First-principles data

When a 2D sheet of trigonal FePb₂C₆N₆ (space group P-3) (layer count 1) is calculated with PBEsol+DMFT, the largest long-lived d-shell local moment in the paramagnetic state is 0.008 Bohr magnetons and the max. instantaneous d moment is 1.433 Bohr magnetons.

When the (001) surface of Tl2RuCl2Br4 (space group C2/m) (5.8 Å film) is calculated with PBEsol+DMFT, the largest long-lived d-shell local moment in the paramagnetic state is 1.720 Bohr magnetons and the max. instantaneous d moment is 2.119 Bohr magnetons.

We ran PBEsol+DMFT on orthorhombic Sc₆NiGa₅ (space group Cmmm) and found that its largest long-lived d-shell local moment in the paramagnetic state is 0.267 Bohr magnetons, its max. instantaneous d moment is 1.042 Bohr magnetons and its mass enhancement m*/m is 1.182.

We ran PBEsol+DMFT on Ga incorporated on the Al sublattice (site 2 of 2) in tetragonal Fe₄Al₃Ge (space group P4/mmm) (substitution level 1/12) and found that its largest long-lived d-shell local moment in the paramagnetic state is 0.543 Bohr magnetons and its max. instantaneous d moment is 1.715 Bohr magnetons.

We ran PBEsol+DMFT on Zr4Ir4FeCoNi2Al4 (space group I-42m) and found that its largest long-lived d-shell local moment in the paramagnetic state is 0.798 Bohr magnetons, its max. instantaneous d moment is 1.775 Bohr magnetons and its mass enhancement m*/m is 1.743.

We ran PBEsol+DMFT on the (100) surface of MnPdP (space group P4/nmm) (3.6 Å film) and found that its largest long-lived d-shell local moment in the paramagnetic state is 3.641 Bohr magnetons and its max. instantaneous d moment is 3.770 Bohr magnetons.

We ran PBEsol+DMFT on S incorporated on the O sublattice (next to 3 Ni) in monoclinic Ni₃Zn₂O₈ (space group C2/m) (6.25% S doping) and found that its largest long-lived d-shell local moment in the paramagnetic state is 0.684 Bohr magnetons and its max. instantaneous d moment is 1.297 Bohr magnetons.

When the (101) surface of Ta4MnSi (space group P4/mcc) (3.9 Å film) is calculated with PBEsol+DMFT, the largest long-lived d-shell local moment in the paramagnetic state is 0.459 Bohr magnetons, the max. instantaneous d moment is 2.007 Bohr magnetons and the mass enhancement m*/m is 1.148.